Relaxed structures from a DFT study of Ta on Hf's site next to interstitial H in HfO2 (Pca21)

They can include metastable forms, forms that only their symmetry keeps from distorting, and reference structures, such as a clean host or a free molecule. Many lattices were held, and may come from another functional. Learned potentials proposed many of the starting structures, and made any amorphous part.

A supercell with the defect (1 H, 31 Hf, 64 O and 1 Ta atoms, charge -1, net moment 1 μB), relaxed in r2SCAN:
97
Lattice="10.4922 0 0 0 5.0301 10.1176 5.2461 -10.0602 0" pbc="T T T"
Hf 8.012 -6.245 0.019
Hf 13.272 -6.203 0.003
Hf 5.404 -3.843 0.019
Hf 10.609 -3.825 0.014
Ta 8.321 -1.325 0.144
H 10.079 -1.502 0.541
O 11.863 -5.238 1.242
O 4.005 -4.827 1.249
O 6.672 -0.271 1.224
O 6.633 -5.238 1.271
O 9.235 -4.807 1.284
O 1.417 -0.172 1.263
O 4.033 0.192 1.259
O 9.207 0.325 1.328
O 5.958 -7.893 1.802
O 11.185 -7.922 1.809
O 8.574 -7.188 1.839
O 13.784 -7.151 1.845
O 3.313 -2.153 1.819
O 5.905 -2.915 1.883
O 11.169 -2.925 1.897
O 8.472 -2.074 2.054
Hf 5.071 -6.207 2.509
Hf 10.325 -6.207 2.521
Hf 12.94 -3.858 2.515
Hf 5.094 -1.164 2.522
Hf 10.321 -1.156 2.517
Hf 2.467 1.164 2.538
Hf 7.671 1.157 2.515
Hf 7.671 -3.886 2.569
O 6.474 -5.227 3.792
O 11.713 -5.214 3.762
O 3.867 -4.807 3.772
O 9.095 -4.847 3.802
O 1.238 -0.197 3.784
O 6.476 -0.194 3.801
O 3.863 0.199 3.799
O 9.099 0.215 3.826
O 7.186 -7.9 4.326
O 12.4 -7.881 4.319
O 15.062 -7.181 4.312
O 9.815 -7.192 4.367
O 7.185 -2.879 4.406
O 12.449 -2.877 4.36
O 4.568 -2.141 4.363
O 9.827 -2.14 4.392
Hf 13.281 -6.184 4.983
Hf 10.667 1.168 5.046
Hf 8.052 -6.218 5.063
Hf 10.677 -3.851 5.054
Hf 5.423 -3.84 5.053
Hf 2.813 -1.177 5.074
Hf 8.062 -1.157 5.08
Hf 5.459 1.174 5.098
O 6.655 -5.212 6.301
O 11.903 -5.227 6.279
O 9.278 -4.833 6.319
O 14.507 -4.802 6.313
O 11.914 -0.193 6.324
O 4.046 0.199 6.336
O 6.706 -0.16 6.354
O 9.318 0.205 6.37
O 8.555 2.874 6.691
O 0.753 2.197 6.79
O 5.94 -2.859 6.89
O 11.212 -2.876 6.876
O 3.326 -2.157 6.903
O 8.576 -2.179 6.884
O 5.98 2.164 6.935
O 3.326 2.858 6.878
Hf 15.545 -6.204 7.493
Hf 10.331 -6.193 7.578
Hf 7.691 -3.868 7.576
Hf 12.939 -3.889 7.604
Hf 5.091 -1.153 7.606
Hf 10.318 -1.2 7.614
Hf 2.433 1.171 7.589
Hf 7.807 1.273 7.682
O 6.437 -5.266 8.834
O 11.658 -5.173 8.773
O 9.055 -4.851 8.847
O 14.361 -4.942 8.884
O 11.67 -0.162 8.854
O 6.446 -0.146 8.877
O 9.038 0.063 8.885
O 3.813 0.193 8.857
O 9.567 2.517 8.9
O 7.148 -2.889 9.393
O 12.429 -2.867 9.405
O 4.549 -2.174 9.419
O 9.79 -2.217 9.424
O 1.847 2.191 9.426
O 4.52 2.861 9.406
O 7.165 2.227 9.527
Hf 5.405 -3.89 10.114
Hf 10.69 -3.912 10.101
Hf 2.788 3.866 10.111

A supercell with the defect (1 H, 31 Hf, 64 O and 1 Ta atoms, charge -1, net moment 1 μB), relaxed in HSE06:
97
Lattice="10.4922 0 0 0 5.0301 10.1176 5.2461 -10.0602 0" pbc="T T T"
Hf 5.403 -8.919 0.004
Hf 8.011 -6.247 0.026
Hf 13.277 -6.209 0.012
Hf 5.408 -3.835 0.029
Hf 10.62 -3.833 0.015
Hf 2.785 -1.169 0.001
Ta 8.322 -1.319 0.15
H 10.084 -1.484 0.538
O 11.877 -5.23 1.245
O 6.678 -0.258 1.228
O 6.645 -5.228 1.276
O 4.02 -4.835 1.253
O 9.25 -4.816 1.283
O 1.424 -0.163 1.266
O 4.041 0.183 1.262
O 9.21 0.32 1.337
O 5.966 -7.881 1.787
O 11.196 -7.91 1.799
O 8.584 -7.198 1.827
O 13.795 -7.16 1.834
O 3.322 -2.164 1.806
O 5.915 -2.904 1.874
O 11.183 -2.916 1.878
O 8.483 -2.09 2.043
Hf 5.072 -6.21 2.517
Hf 10.325 -6.21 2.529
Hf 12.941 -3.856 2.523
Hf 5.094 -1.165 2.528
Hf 10.319 -1.163 2.52
Hf 2.465 1.167 2.545
Hf 7.673 1.158 2.52
Hf 7.671 -3.884 2.579
O 6.461 -5.216 3.797
O 11.703 -5.205 3.766
O 9.083 -4.858 3.804
O 3.854 -4.82 3.778
O 1.224 -0.186 3.785
O 6.465 -0.184 3.804
O 3.849 0.187 3.8
O 9.087 0.203 3.83
O 7.175 -7.888 4.313
O 12.392 -7.87 4.31
O 15.053 -7.196 4.3
O 12.441 -2.866 4.347
O 9.806 -7.202 4.356
O 7.177 -2.873 4.398
O 4.561 -2.153 4.351
O 9.819 -2.152 4.38
Hf 13.282 -6.189 4.995
Hf 8.051 -6.222 5.07
Hf 5.422 -3.837 5.063
Hf 10.678 -3.847 5.062
Hf 2.815 -1.182 5.079
Hf 8.063 -1.162 5.087
Hf 5.462 1.179 5.105
Hf 10.666 1.169 5.051
O 6.665 -5.206 6.308
O 11.917 -5.217 6.282
O 9.289 -4.843 6.322
O 14.521 -4.817 6.32
O 11.931 -0.182 6.324
O 4.062 0.187 6.337
O 6.721 -0.146 6.356
O 9.332 0.19 6.369
O 8.568 2.861 6.691
O 0.757 2.202 6.785
O 11.222 -2.862 6.86
O 5.949 -2.848 6.88
O 3.336 -2.168 6.889
O 8.585 -2.191 6.874
O 5.988 2.177 6.923
O 3.333 2.846 6.863
Hf 15.547 -6.212 7.508
Hf 10.327 -6.195 7.586
Hf 7.69 -3.865 7.584
Hf 12.938 -3.884 7.61
Hf 5.09 -1.157 7.615
Hf 10.316 -1.206 7.619
Hf 2.435 1.173 7.593
Hf 7.804 1.274 7.689
O 6.425 -5.255 8.84
O 11.632 -5.145 8.764
O 9.036 -4.864 8.851
O 14.349 -4.946 8.886
O 11.659 -0.154 8.855
O 6.433 -0.133 8.88
O 9.026 0.053 8.882
O 3.801 0.181 8.858
O 9.57 2.512 8.918
O 7.138 -2.877 9.383
O 12.42 -2.853 9.393
O 4.542 -2.186 9.407
O 9.781 -2.227 9.411
O 1.844 2.198 9.411
O 4.513 2.851 9.394
O 7.163 2.242 9.512
Hf 10.686 -3.904 10.11

A supercell with the defect (1 H, 31 Hf, 64 O and 1 Ta atoms, charge -1, net moment 1 μB), relaxed in PBEsol:
97
Lattice="10.4922 0 0 0 5.0301 10.1176 5.2461 -10.0602 0" pbc="T T T"
Hf 8.014 -6.246 0.018
Hf 13.271 -6.202 -0.001
Hf 5.403 -3.845 0.019
Hf 10.601 -3.815 0.023
Ta 8.331 -1.333 0.138
H 10.108 -1.507 0.525
O 11.861 -5.237 1.248
O 6.679 -0.277 1.222
O 6.63 -5.242 1.276
O 4.003 -4.829 1.253
O 9.233 -4.814 1.293
O 1.417 -0.176 1.268
O 4.034 0.192 1.264
O 9.207 0.314 1.328
O 5.956 -7.899 1.801
O 11.185 -7.926 1.804
O 8.574 -7.19 1.838
O 13.785 -7.155 1.84
O 3.314 -2.153 1.816
O 5.905 -2.918 1.882
O 11.166 -2.927 1.903
O 8.477 -2.076 2.037
Hf 5.069 -6.208 2.506
Hf 10.324 -6.208 2.52
Hf 12.938 -3.859 2.513
Hf 5.094 -1.165 2.52
Hf 10.322 -1.152 2.518
Hf 2.467 1.162 2.537
Hf 7.668 1.153 2.511
Hf 7.669 -3.89 2.565
O 6.475 -5.229 3.795
O 11.712 -5.214 3.767
O 3.869 -4.805 3.774
O 9.096 -4.845 3.807
O 1.239 -0.199 3.791
O 6.476 -0.194 3.805
O 3.865 0.201 3.805
O 9.1 0.219 3.829
O 7.184 -7.901 4.325
O 12.398 -7.88 4.314
O 15.061 -7.179 4.311
O 9.815 -7.19 4.367
O 7.185 -2.878 4.399
O 12.448 -2.877 4.36
O 4.567 -2.139 4.36
O 9.823 -2.137 4.387
Hf 13.28 -6.181 4.978
Hf 5.425 -3.84 5.048
Hf 10.669 1.17 5.046
Hf 8.053 -6.217 5.062
Hf 10.676 -3.85 5.05
Hf 2.814 -1.176 5.074
Hf 8.062 -1.155 5.079
Hf 5.46 1.173 5.098
O 6.652 -5.212 6.304
O 11.899 -5.227 6.282
O 9.275 -4.829 6.323
O 14.501 -4.795 6.315
O 11.911 -0.192 6.329
O 4.044 0.202 6.342
O 6.706 -0.158 6.359
O 9.315 0.209 6.376
O 8.553 2.879 6.687
O 0.75 2.198 6.792
O 5.941 -2.858 6.885
O 11.211 -2.875 6.873
O 3.326 -2.154 6.902
O 8.576 -2.176 6.882
O 5.982 2.164 6.936
O 3.325 2.861 6.878
Hf 15.54 -6.197 7.489
Hf 10.33 -6.19 7.575
Hf 7.69 -3.867 7.574
Hf 12.934 -3.887 7.6
Hf 5.09 -1.151 7.605
Hf 10.318 -1.196 7.615
Hf 2.428 1.172 7.591
Hf 7.809 1.276 7.682
O 6.439 -5.268 8.837
O 11.665 -5.18 8.779
O 14.358 -4.941 8.893
O 9.059 -4.848 8.851
O 11.672 -0.163 8.86
O 6.449 -0.147 8.882
O 9.043 0.07 8.893
O 3.815 0.195 8.863
O 9.553 2.522 8.89
O 7.147 -2.891 9.391
O 12.425 -2.868 9.4
O 4.548 -2.175 9.415
O 9.787 -2.217 9.421
O 1.842 2.191 9.427
O 4.521 2.862 9.403
O 7.169 2.224 9.536
Hf 5.407 -3.894 10.112
Hf 10.69 -3.914 10.097
Hf 2.79 3.866 10.108

A supercell with the defect (1 H, 31 Hf, 64 O and 1 Ta atoms, charge -1, net moment 1 μB), relaxed in RPBE:
97
Lattice="10.4922 0 0 0 5.0301 10.1176 5.2461 -10.0602 0" pbc="T T T"
Hf 8.015 -6.245 0.009
Hf 5.402 -3.852 0.008
Hf 10.593 -3.803 0.019
Ta 8.317 -1.319 0.131
H 10.088 -1.522 0.532
O 11.842 -5.246 1.236
O 3.984 -4.815 1.242
O 6.662 -0.289 1.218
O 6.615 -5.253 1.263
O 9.215 -4.796 1.281
O 1.405 -0.186 1.258
O 4.021 0.207 1.253
O 9.197 0.332 1.31
O 5.941 -7.914 1.821
O 11.166 -7.942 1.82
O 3.293 -2.132 1.841
O 8.555 -7.17 1.86
O 13.764 -7.135 1.862
O 5.883 -2.936 1.906
O 11.144 -2.941 1.93
O 8.454 -2.052 2.059
Hf 5.069 -6.205 2.497
Hf 10.324 -6.205 2.509
Hf 12.938 -3.859 2.506
Hf 5.092 -1.162 2.514
Hf 10.32 -1.147 2.51
Hf 2.468 1.161 2.529
Hf 7.666 1.157 2.508
Hf 7.67 -3.887 2.553
O 6.492 -5.244 3.783
O 11.724 -5.226 3.756
O 3.884 -4.788 3.762
O 9.11 -4.828 3.795
O 1.255 -0.215 3.782
O 6.489 -0.208 3.797
O 3.88 0.216 3.796
O 9.112 0.234 3.816
O 12.41 -7.896 4.33
O 15.077 -7.162 4.326
O 1.955 2.14 4.344
O 9.831 -7.173 4.385
O 7.203 -2.894 4.419
O 12.465 -2.896 4.384
O 4.584 -2.118 4.386
O 9.84 -2.117 4.411
Hf 13.281 -6.179 4.966
Hf 10.674 -3.852 5.043
Hf 5.427 -3.841 5.038
Hf 10.669 1.167 5.038
Hf 8.055 -6.215 5.053
Hf 2.811 -1.173 5.067
Hf 8.061 -1.152 5.072
Hf 5.457 1.169 5.09
O 6.641 -5.223 6.291
O 11.884 -5.243 6.275
O 9.264 -4.819 6.313
O 14.489 -4.781 6.301
O 11.893 -0.211 6.322
O 4.024 0.218 6.332
O 6.687 -0.176 6.35
O 9.299 0.223 6.367
O 8.536 2.892 6.69
O 0.743 2.186 6.801
O 5.925 -2.878 6.909
O 11.194 -2.9 6.902
O 8.562 -2.161 6.902
O 3.31 -2.138 6.926
O 3.314 2.879 6.9
O 5.967 2.142 6.958
Hf 15.539 -6.194 7.475
Hf 10.338 -6.191 7.569
Hf 7.693 -3.872 7.564
Hf 12.939 -3.893 7.593
Hf 10.32 -1.195 7.609
Hf 5.091 -1.149 7.596
Hf 2.428 1.17 7.583
Hf 7.809 1.275 7.679
O 6.454 -5.287 8.825
O 11.71 -5.227 8.79
O 9.086 -4.833 8.839
O 14.379 -4.928 8.879
O 6.465 -0.166 8.87
O 11.686 -0.172 8.854
O 9.057 0.075 8.886
O 3.83 0.211 8.853
O 9.549 2.528 8.883
O 7.167 -2.912 9.41
O 12.445 -2.89 9.42
O 4.564 -2.154 9.439
O 9.807 -2.203 9.446
O 1.852 2.179 9.449
O 4.532 2.877 9.426
O 7.17 2.202 9.557
Hf 5.409 -3.892 10.102
Hf 10.699 -3.924 10.086
Hf 13.266 -1.166 10.107
Hf 2.792 3.871 10.1
